* tetragonal DyAgSb2 in P4/nmm, tetragonal: r²SCAN formation energy -0.70 eV per atom
* IrCo2 in P-3m1, Ni substituting for Co (site 4 of 4), 12.5% Ni: HSE06 (remark: not the ground state) net spin moment of the cell 17.38 μB
* tetragonal Zr2ZnIn(100) surface in I4/mmm, tetragonal, d_slab = 4.3 Å: HSE06 density of states within about 0.2 eV of the Fermi level 1.165 states/eV per atom
* tetragonal CoPt4Ni4(100) surface in I4/mmm, tetragonal, d_slab = 7.9 Å: PBEsol density of states within about 0.2 eV of the Fermi level 1.497 states/eV per atom, spin polarisation near the Fermi level -67.72 %, largest spin moment on one atom 2.020 μB
* MgSc3Pd2 in P4/mmm: PBEsol lowest optical phonon at the zone centre (negative if imaginary) 81.91 cm⁻¹
* trigonal Hf3RhCu2Al3 in P31m, trigonal, gallium at the aluminum position, on 1 of 9 sublattice sites: r2SCAN+SOC density of states within about 0.4 eV of the Fermi level 0.574 states/eV per atom
* YFe6Si6 in P6/mmm: PBEsol density of states within about 0.4 eV of the Fermi level 0.791 states/eV per atom, spin polarisation near the Fermi level -48.63 %, shear modulus (Hill average) 113.3 GPa, Young's modulus (Hill average) 286.4 GPa, elastic constant C11 338.1 GPa, elastic constant C12 146.7 GPa
* six-layer hexagonal barium ruthenate, fluorine at the oxygen position (site 1 of 2), on 1 of 18 sublattice sites: optB88-vdW density of states within about 0.4 eV of the Fermi level 0.657 states/eV per atom
* orthorhombic KVCl6 in Imm2, orthorhombic: HSE06 calculated band gap 1.82 eV
* RbNa4I5 in C2/m, (110) surface, 8.8 Å film: r2SCAN+rVV10 calculated smallest direct gap 4.001 eV
* orthorhombic TaNb2Ge6(001) surface in C222, orthorhombic, d_slab = 13.5 Å: HSE06 (remark: doubtful: it includes the strain energy of another functional's geometry) surface energy 2.01 J/m²
* monoclinic Mn3FeB4 in Pm, monoclinic, platinum at the iron position, on 1 of 4 sublattice sites: PBEsol lattice constant a 4.067 Å, lattice constant b 2.984 Å, lattice constant c 5.396 Å, mean distance from the doped site to its 7 nearest neighbours 2.231 Å, change in volume per atom 2.262 %
* trigonal Mg3Y3CuZnGa in P3, trigonal, neutral vacant magnesium site, 27-atom supercell: r2SCAN+D3(BJ) density of states within about 0.4 eV of the Fermi level 0.719 states/eV per atom
* tetragonal HfZrPt2AlBi in I-4, tetragonal: PET-MAD-S 1.6 (machine-learned potential) volume 21.3 Å³ per atom
* monoclinic AlSn5Ge8Te14 in Cm, monoclinic, intermediate defect pair: MACE-MPA-0 (machine-learned potential) (remark: doubtful: the cells may differ in a second way, such as a distortion that only some of them made, so their differences needn't come from the stated change) interaction energy of the pair (negative for attraction) 0.063 eV
* tetragonal ScPd5Zn4(110) surface in P4/mmm, tetragonal, d_slab = 6.7 Å: AM05 work function 4.14 eV
* monoclinic zirconium disilicide (ZrSi2) in C2/c, monoclinic, arsenic at the silicon position (next to 2 Si and 6 Zr), on 1 of 20 sublattice sites: PBEsol density of states within about 0.4 eV of the Fermi level 0.311 states/eV per atom
* TaNi2Zn in P4/mmm: PBEsol density of states within about 0.4 eV of the Fermi level 0.604 states/eV per atom, shear modulus (Hill average) 77.43 GPa, Young's modulus (Hill average) 205.2 GPa, Poisson's ratio (Hill average) 0.325, longitudinal speed of sound in a polycrystal 5.005 km/s, transverse speed of sound in a polycrystal 2.549 km/s
* tetragonal RuRhNi2Al4 in P4/mmm, tetragonal, silver at the ruthenium position, on 1 of 4 sublattice sites: optB86b-vdW density of states within about 0.4 eV of the Fermi level 0.454 states/eV per atom
* PrCd2, (10-10)-oriented slab, ca. 9 Å thick, outermost cadmium exchanged for lithium: PBEsol work function 3.46 eV
* monoclinic MoSi2O6 in C2/c, monoclinic, neutral copper interstitial, 36-atom supercell, referenced to the pure elements: r²SCAN formation energy 0.94 eV
* monoclinic Mg6SSe5(010) surface in C2/m, monoclinic, d_slab = 17.2 Å: r²SCAN electron affinity 3.40 eV
* hexagonal CdZn2S3 in P6_3mc, hexagonal, aluminum at the zinc position (site 2 of 2), on 1 of 16 sublattice sites: PBEsol (remark: doubtful: the moment doesn't fit the electron count, so bands are partly filled on this k-mesh) calculated widest gap near the Fermi level 1.332 eV, calculated gap between filled and empty levels 0.000 eV
* Co2Pt2Cu5 in Imm2: EAM (force field) bulk modulus 166 GPa
* cubic TaNbVW(110) surface in F-43m, cubic, d_slab = 4.5 Å: r2SCAN+SOC work function 4.56 eV
* monoclinic NbW3S8 in Pm, monoclinic: rev-vdW-DF2 density of states within about 0.4 eV of the Fermi level 0.281 states/eV per atom
* trigonal Hf2VC3(10-10) surface in P-3m1, trigonal, d_slab = 8.2 Å: PBEsol+DMFT largest lasting moment of a d shell in the paramagnet 0.205 μB, largest instantaneous moment of a d shell 1.782 μB, mass enhancement of the quasiparticles 1.092
* YTaN2 in Pnma, (010) surface, 8.0 Å film: MVS density of states within about 0.2 eV of the Fermi level 0.331 states/eV per atom
* monoclinic Ga3As2Sb in P2_1, monoclinic, indium at the gallium position (site 1 of 3), on 1 of 12 sublattice sites: PBEsol calculated gap between filled and empty levels 0.000 eV
* trigonal Y2H2ClI3 in P3m1, trigonal, neutral vacant yttrium site (site 1 of 2), 32-atom supercell, referenced to the pure elements: MS1 (remark: doubtful: it includes the strain energy of another functional's geometry) formation energy 9.07 eV
* Rb2PdSe2 in Immm, neutral Pd interstitial, 35-atom cell, from the pure elements: r2SCAN+D3(BJ)-ATM formation energy 1.48 eV
* rhombohedral AgSb2Te4 in R-3m, rhombohedral: PBEsol+D3(BJ) density of states within about 0.2 eV of the Fermi level 0.465 states/eV per atom